Calculated properties

We ran r²SCAN on Li3Fe3Ga2Se8 (P-4) and found that its D_calc is 4.32 g cm⁻³, its signed distance to the hull of all other phases (positive above) is 53 meV/atom, its cohesive energy is 3.57 eV per atom and its DOS(EF) is 0.34 per eV per atom.
We ran r²SCAN on Hf2Ir2Rh5Sb7Ta4 (C2, monoclinic) and found that its D_calc is 11.34 g cm⁻³, its signed distance to the hull of all other phases (positive above) is 9 meV/atom and its cohesive energy is 5.88 eV per atom.
We ran r2SCAN+U on the mercury manganese oxide HgMn6O13 (P-1, triclinic) and found that its D_calc is 4.98 g cm⁻³ and its signed distance to the hull of all other phases (positive above) is 40 meV/atom.
When LiHg2Cd8RuS12 (P1) is calculated with r2SCAN+rVV10, the D_calc is 5.15 g cm⁻³, the signed distance to the hull of all other phases (positive above) is 139 meV/atom and the cohesive energy is 2.99 eV per atom.
When ZrSi (Pnma) is calculated with r²SCAN, the D_calc is 5.61 g cm⁻³, the signed distance to the hull of all other phases (positive above) is -99 meV/atom, the cohesive energy is 6.16 eV per atom and the DOS(EF) is 0.28 per eV per atom. In experiments on ZrSi (phase not stated), the density is 5.56 g/cm³ (X-ray).
We ran r2SCAN+D4 on Al2GeSiTe2 (P-3m1) and found that its D_calc is 4.08 g cm⁻³ and its signed distance to the hull of all other phases (positive above) is 3 meV/atom.
We ran r2SCAN+rVV10 on Bi6STe2 (P-3m1, trigonal) and found that its D_calc is 8.52 g cm⁻³, its signed distance to the hull of all other phases (positive above) is 7 meV/atom, its cohesive energy is 2.78 eV per atom and its DOS(EF) is 0.04 per eV per atom.
When P3SiW (P-3m1, trigonal) is calculated with r²SCAN, the D_calc is 5.51 g cm⁻³, the signed distance to the hull of all other phases (positive above) is 11 meV/atom and the cohesive energy is 4.89 eV per atom.
When Al2O6Te (P42/mnm, tetragonal) is calculated with r²SCAN, the D_calc is 5.32 g cm⁻³ and the cohesive energy is 5.32 eV per atom.
When BeGa23Nb5PO48 (P1) is calculated with r²SCAN, the D_calc is 5.49 g cm⁻³ and the signed distance to the hull of all other phases (positive above) is 56 meV/atom.
We ran r2SCAN+rVV10 on Ru2In3 (I4/mmm) and found that its D_calc is 10.42 g cm⁻³, its signed distance to the hull of all other phases (positive above) is 178 meV/atom, its cohesive energy is 4.27 eV per atom and its DOS(EF) is 0.34 per eV per atom.
We ran r²SCAN on Ba2Cs2Nb2O10Ti (Cmcm, orthorhombic) and found that its D_calc is 5.83 g cm⁻³, its signed distance to the hull of all other phases (positive above) is -1 meV/atom and its cohesive energy is 6.03 eV per atom.